According to RPBE, a sheet of WMoTe4 has a calculated band gap of 1.04 eV.
According to DFT-PBEsol, tetragonal Ba2La2CdO6 [I4/mmm] has a volume of 18.3 Å³ per atom.
According to DFT-PBE, trigonal Na6S5O [P31m] (-0.5% (0001) biaxial strain) has a mean electronic relative permittivity of 3.641 and a long-wavelength refractive index (mean over directions) of 1.908.
At the DFT-PBEsol level, KO3Br [R3m] (+4.5% shear strain between [0001] and [11-20]) shows a mean distance to the nearest neighbour of 1.910 Å, a shortest distance from K to its first shell of neighbours of 2.820 Å and a longest distance from K to its first shell of neighbours of 3.105 Å.